orthorhombic YGe$_{3}$N$_{5}$ (P2$_{1}$2$_{1}$2$_{1}$, No. 19) / r²SCAN / atomic volume: 12.8 A^3/atom